DFT results

Crystal  Case  Functional  Remark  Reaction energy of the ligand's uptake [eV]
clean w-ZnO(10-10)  reaction Zn(CH3COO)* + CH3COOH(g) → Zn(CH3COO)2* + H* (on O) at a top Zn atom (originally bonded to 3 O), A = 1.34 nm² per surface cell  RPBE//r2SCAN+rVV10  not checked against measurements; a state may be metastable  -0.64
surface-fluorinated β-Ga2O3(010), 11.6 F nm⁻²  reaction Ga(NMe2)* + F* + HNMe2(g) → Ga(NMe2)2* + HF(g) at a top Ga atom (originally bonded to 3 F and 2 O), A = 1.37 nm² per surface cell  ωB97M-V//r2SCAN+rVV10  not checked against measurements; a state may be metastable; the surface is metastable, as it has a lower form  0.42
YF3 surface with (010) orientation  reaction Y* + F* + Al(CH3)3(g) → Y(CH3)* + AlF(CH3)2(g) at a top Y atom (originally bonded to 8 F), A = 1.66 nm² per surface cell  r2SCAN+rVV10  not checked against measurements  0.80
NiCl2 surface with (10-14) orientation  reaction Ni* + Cl* + H(Me2amd)(g) → Ni(Me2amd)* + HCl(g) (Me2amd = N,N'-dimethylacetamidinate) at a top Ni atom (originally bonded to 5 Cl), A = 1.44 nm² per surface cell  r2SCAN+rVV10  not checked against measurements  0.05